SrAuAs2 (strontium gold arsenide) in Cmcm, #63 | r²SCAN | energy of formation -0.7 eV per atom
FeGaF5 in Immm | r2SCAN+U | largest spin moment within a sphere 3.41 μB
intermetallic Y2Au2Zn15 in R-3m, #166 | r²SCAN (remark: metallic, and in good metals electrons carry most of the heat) | bulk over shear modulus 2.10 | longitudinal sound speed 4.37 km/s | transverse sound speed 2.36 km/s | mean sound speed 2.63 km/s | Debye temperature 312 K | minimum lattice thermal conductivity 0.80 W/(m K)
Ba3InS4Cl in I4/mcm, #140 | r2SCAN+rVV10 | shear modulus 25.6 GPa | Young's modulus 64.2 GPa | Poisson ratio 0.26 | density 4.57 g/cm³ | hydrostatic bulk modulus 43.5 GPa | universal anisotropy index 0.14
intermetallic Sr2Au2Sn in Immm, #71 | r²SCAN | plasma frequency 3.65 eV | rms Fermi velocity 7.40 ×10⁵ m/s | resistivity times mean free path 29.5 ×10⁻¹⁶ Ω m² | lowest plasma frequency 1.88 eV | highest plasma frequency 4.50 eV | resistivity times mean free path along best axis 22.7 ×10⁻¹⁶ Ω m²
intermetallic PrPdIn in P-62m, #189 | r²SCAN | absorption of a small sphere in water (400 to 700 nm) 16 μm²/μm³ | absorption of a small sphere in water (700 to 1350 nm) 6.5 μm²/μm³
Tl6MgBr8 in Fm-3m | r2SCAN+rVV10 | mean Bader charge (Tl) 0.68 e | mean Bader charge (Mg) 1.72 e | mean Bader charge (Br) -0.72 e
BaAg5Sn2 in Immm | r²SCAN | states at Fermi level with spin-orbit coupling 0.35 per eV per atom